Computed values

## NiMnSm2O6 in P21/c, monoclinic, neutral Ni_Mn, supercell of 40 atoms
PBEsol results
mean outward shift of the defect site's first shell of neighbours: 0.028 Å
largest shift of a host atom: 0.042 Å

## Zn3Cd3Se2Te4 in P3m1, trigonal, Hg_Cd (site 1 of 3), 1 out of 12
MACE-MPA-0 (machine-learned potential) results
substitution energy: 0.66 eV

## Ge2Sb4S3Te5 in Cm, monoclinic, In_Ge (site 2 of 2), 1 out of 6
r²SCAN+rVV10 results
substitution energy: -0.62 eV

## Rh3NbTi2 in P4/mmm, tetragonal, (110) surface, 8.2 Å thick
r2SCAN results
surface energy: 2.11 J/m²